Computed values

Task: estimate the PBEsol on r2SCAN geometries result for the Ti interstitial in ZrSi2 in #63 (remark: not checked against measurements).
Answer: solution energy of Ti relative to bulk Ti 1.78 eV

Q: What does RPBE on rescaled r2SCAN geometries give for the bound B–vacancy pair, with the vacancy on the V site, in V2N in #162 (B coordinated by 1 N, vacancy formation energy included, referenced to α-rhombohedral B and elemental V) (remark: not checked against measurements)?
A: The solution energy E_sol excluding zero-point energy is 2.84 eV.

Task: estimate the PBEsol on rescaled r2SCAN geometries result for the bound Cl–vacancy pair, with the vacancy on the B site, in TiB2 in #191 (Cl coordination: 3 B + 6 Ti, incl. E_f of the B vacancy, μ_Cl from Cl2(g), μ_B from elemental B) (remark: not checked against measurements).
Answer: solution energy E_sol excluding zero-point energy 8.14 eV and energy of dissolution (r2SCAN ZPVE included) 8.18 eV

Q: What does HSE06 on r2SCAN geometries give for interstitial La in a-SiCN:H with 21 at.% H (net charge 0, mean of per-cell minimum-energy sites) (remark: not checked against measurements; the glass is a bond-switching model; the guest binds to a flaw of the glass in some cells; the glass settled further in some cells)?
A: The solution energy relative to a free La atom is -6.70 eV.